DFT results

rutile stannic oxide (No. 136), N_O, charge +3, spin 1, about C1 symmetry, nucleus: Sn with 6 O at 1.96 to 2.30 Å, 3.15 Å from the atom with the most spin by r²SCAN on HSE06 geometries (remark: this charge is never the stable one; the isotropic part lacks core polarization) → a_iso(¹¹⁹Sn) -54.0 MHz, anisotropic ¹¹⁹Sn hyperfine coupling constant b (A∥ = a + 2b) -7.16 MHz